* (010) α-vanadium(V) oxide surface (#59), 11.6 Å film: PBEsol EA 5.4 eV [experiment: V2O5 (Pmmn): electron affinity 6.46 eV]